formula; space group; method; result
SrGeOSe2; P2_12_12_1, No. 19; r2SCAN; "4s-projected electron count per Ge site in the occupied bands 0.9; germanium 4s band centre (filled states only, valence band top at zero) -8.66 eV; 4p-projected electron count per Ge site in the occupied bands 1.6; germanium 4p band centre (filled states only, valence band top at zero) -5.04 eV; 2p-projected electron count per O site in the occupied bands 5.0; oxygen 2p band centre (filled states only, valence band top at zero) -3.98 eV"
SnIrSe4; C2/m; r2SCAN+rVV10; density of states at the Fermi level 0.63 per eV per atom
C12H12Br2CdN4O6; Fdd2, No. 43; r2SCAN+rVV10; E_form -0.18 eV per atom
Cu4O9As2; P-1, No. 2; r2SCAN shifted to the HSE06 gap; "absorption threshold for vertical transitions at α = 1 μm⁻¹ 3.83 eV; computed blueshift of the absorption onset from the bandgap 0.12 eV; absorption threshold for vertical transitions at α = 10 μm⁻¹ 3.98 eV; α at 589 nm (direct transitions only) 0.00 per μm; maximum theoretical PV efficiency for a 0.5-micrometer-thick absorber (direct absorption only) 0.2 %"